Simulation summary

Crystal	Space group	System	Theory	Remark	Cutoff phonon mean free path for 50% accumulation of κ_lat [nm]
IGZO (ZnInGaO₄)	R3m	Be dopant on a Zn site, ordered model, neutral, 1e20 defects/cm³, 300 K, relaxation-time approximation	PBEsol (partly with r2SCAN force constants) + T-matrix and Boltzmann transport	the same calculation in r2SCAN missed its lab check; the real, disordered material conducts heat much less well	200